Calculated properties

B2 YAu (space group Pm3̄m, no. 221) by BLYP → density of states N(E) averaged over approximately EF ± 0.2 eV 0.589 states/eV per atom, ⟨vF⟩ 6.164 10⁵ m/s